TbTe (Fm-3m, #225) was studied in DFT (PBEsol) (remark: 4f levels left out), where its theoretical band gap equals 0.00 eV.